Calculated properties

With SCAN+rVV10, we obtain for a (0 0 1)-oriented surface of tetragonal TiVSn (I4/mmm) (21.4 Å film) a calculated E$_{gap}$ of 0.00 eV.

Calculations on a neutral boron monovacancy (VB) in trigonal Al$_{2}$GaB$_{3}$N$_{6}$ (P31m) (36-atom cell) with DFT-LDA yield a calculated max. energy gap near E$_{F}$ of 3.732 eV and a calculated highest occupied to lowest unoccupied eigenvalue gap of 0.000 eV.

Calculations on tetragonal Rh$_{5}$Ni$_{4}$ (I4/mmm) with DFT (PBEsol) yield an aggregate shear-wave velocity V$_{S}$ of 3.239 km s⁻¹ and a θ$_{D}$ from elastic constants of 466.9 K.

With r²SCAN+SOC, we obtain for a neutral tantalum-on-tungsten antisite defect (TaW) (site 2 of 2) in trigonal TaW$_{2}$SnS$_{8}$ (P3m1) (36-atom cell, from the pure elements) (remark: doubtful: it includes the strain energy of another functional's geometry) a ΔE$_{f}$ of -1.21 eV.

With PET-MAD-S 1.6 (machine-learned potential), we obtain for a (1 1 0)-oriented surface of tetragonal Y$_{2}$ZnIn (P4/mmm) (5.1 Å film) an E$_{surf}$ of 1.09 J/m2.

Calculations on a (110) surface slab of Fe$_{4}$CoAl (about 8 Å thick, with In for the outermost Al) with DFT (PBEsol) yield a mean nearest-neighbor separation of 2.388 Å, a thickness d from the bottommost to the topmost atom of 7.383 Å and a d$_{NN}$ between a substituted site and the rest of the film of 2.640 Å.

With r2SCAN meta-GGA, we obtain for tetragonal LaPdZnGe$_{2}$ (I-4m2) a formation enthalpy of -0.77 eV atom⁻¹.

With r²SCAN+D3(BJ), we obtain for chlorine at the selenium position (ClSe) (site 2 of 4) in monoclinic TiHf$_{2}$TaSe$_{8}$ (P2/m) (1 in 16) a lattice constant a of 6.325 Å, a b-axis length of 3.647 Å, a lattice parameter c of 12.36 Å and an atomic volume change ΔΩ/Ω$_{0}$ of 0.645 %.